Simulation summary

Task: estimate the scalar-relativistic r2SCAN result for the Mn–Au pair (neutral atoms, isolated) (energetically most favorable electronic state identified).
Answer: energy difference ΔE between the second-lowest and lowest electronic configurations found at a separation of 0.4 Å 0.36 eV, energy difference ΔE between the second-lowest and lowest electronic configurations found at a separation of 0.45 Å 0.13 eV, energy difference ΔE between the second-lowest and lowest electronic configurations found at a separation of 0.5 Å 0.03 eV, energy difference ΔE between the second-lowest and lowest electronic configurations found at a separation of 0.6 Å 0.76 eV, energy difference ΔE between the second-lowest and lowest electronic configurations found at a separation of 1 Å 0.76 eV and energy difference ΔE between the second-lowest and lowest electronic configurations found at a separation of 1.1 Å 0.33 eV

Q: What does PBEsol ΔSCF on r2SCAN+rVV10 geometries give for a surface Ru atom (bonded to 9 Ru, and to C of the adsorbate; 1.2 Å below the adsorbate-free surface's top heavy atom) beside intact adsorbed thiophene on Ru(0001)-(2×2) with 0.25 ML of O in hcp sites (0.99 nm⁻² coverage) (remark: its lab check passed, but had no case like this; partly dissociated, with a bond stretched by over 18%; a bond of the surface opens)?
A: The ruthenium 3d5/2 electron binding energy below the Fermi level after calibration against a single experimental peak is 279.62 eV and the Ru 3d5/2 binding energy shift relative to the substrate peak is -0.37 eV.

Task: estimate the RPBE//rev-vdW-DF2 result for the dissociation Al(C₂H₅)₂(acac)* → Al(C₂H₅)₂* + acac* on the Al/Ni-terminated NiAl(110) surface (acac: acetylacetonate) (remark: DFT didn't follow the whole path; the reactant is unbound in this method, so this means little).
Answer: activation energy (E_a) relative to the adsorbed reactant state 1.00 eV

Q: What does r2SCAN on HSE06 geometries give for the Al–Au complex (AlSi–AuSi) in diamond cubic Si (charge -1, spin 1/2, about Cs symmetry, nucleus: Al with 3 Si at 2.43 to 2.44 Å and 1 Au at 2.53 Å, part of the defect, 3.77 Å from the atom with the most spin) (remark: the isotropic part lacks core polarization)?
A: The ²⁷Al isotropic hyperfine coupling constant is -10.2 MHz and the axial part b of the aluminum-27 hyperfine interaction (A∥ = A_iso + 2b) is -0.78 MHz.

Task: estimate the rev-vdW-DF2 result for solid Mo(C20H30Si)H2 (C20H30Si has SMILES Cc1c(C)c(C)[c-]([Si](C)(C)[c-]2c(C)c(C)c(C)c2C)c1C) (molecular crystal, space group P-1, 4 formula units per primitive cell, hypothetical packing copied from the W analogue).
Answer: mean r(Mo–C) 2.292 angstrom, shortest intermolecular d(C···H) 2.58 angstrom, shortest H···H contact between neighboring molecules 2.01 angstrom and shortest C···C contact between neighboring molecules 3.57 angstrom

Q: What does r2SCAN+rVV10 give for the reaction SiCl4(g) → SiCl3* + Cl* (dissociative adsorption) at two neighbouring top atoms (bare C and bare C) on 4H-polytype SiC(000-1) otherwise covered by H (cell cross-section 0.98 nm² parallel to the surface) (remark: this method missed its lab check on barriers; a spin crossing wasn't calculated)?
A: The barrier height referenced to the adsorbed state is 1.14 eV, the energy of the transition state above the separated reactants is 0.74 eV, the reverse activation energy is 3.24 eV and the overall energy barrier (largest rise from any state to a later one) is 1.14 eV.

Task: estimate the PBE0-D3(BJ)//ωB97X-D3(BJ) result for dissociative electron attachment to gas-phase Mo(O)H₂ yielding O⁻ and MoH₂ (remark: not checked against measurements).
Answer: reaction threshold energy from thermochemistry at 0 K 4.80 eV

Task: estimate the r²SCAN result for monoclinic Hf₀.₅Zr₀.₅O₂, space group P21/c, with Lu on 12.5% and Nb on 12.5% of cation sites (0 GPa, Hf₁₂Zr₁₂Lu₄Nb₄O₆₄ quasirandom supercell, single configuration) (remark: not checked against measurements).
Answer: mean electronic dielectric constant 4.84

Task: estimate the PBE0-D3(BJ)//ωB97X-D3(BJ) result for RhF₂(OH)(g) dissociating to RhF₂(g) and OH(g) (remark: not checked against measurements).
Answer: bond strength (BDE, 0 K) 1.99 eV

Q: What does RPBE//rev-vdW-DF2 give for the reaction Mo((CH3)3CN)2(N(CH3)2)2(g) + 2 BH3(g) → Mo(s) + 2 BH2N(CH3)2(g) + 8/3 CH3CHCH2(g) + 2 H2(g) + N2(g) (remark: this method missed its lab check, putting depositions too far uphill)?
A: The electronic contribution to the reaction energy is -1.85 eV, the reaction free energy at 200 °C with each gas at 1 bar is -5.53 eV, the reaction free energy at 300 °C with each gas at 1 bar is -6.22 eV and the reaction free energy at 400 °C with each gas at 1 bar is -6.89 eV.

Q: What does r2SCAN+rVV10 give for an inhibitor layer of 1,2,4-triazole (bound by triazole + NH2* → C2H2N3* + NH3) on amorphous Si3N4 with 4.3 NH2 and 4.3 NH per nm² (1.16 nm² cell) (remark: this method missed its lab check on layers' densities and losses; one patch of a glass that a learned potential made; the slab has a lower form; this layer may not form)?
A: The areal density at saturation (limit: no sites left, or further molecules bound more than 0.6 eV less strongly than the first) is 3.4 molecules per nm².

Q: What does r²SCAN give for Pd2In3 (P-3m1) (remark: not checked against measurements)?
A: The specific Sharvin conductance, (0001) plane is 0.421 ×10¹⁵ S/m², the specific Sharvin conductance, (10-10) plane is 0.539 ×10¹⁵ S/m², the specific Sharvin conductance, (11-20) plane is 0.524 ×10¹⁵ S/m², the specific Sharvin conductance, (10-11) plane is 0.516 ×10¹⁵ S/m² and the average Sharvin conductance per unit area over all plane orientations is 0.506 ×10¹⁵ S/m².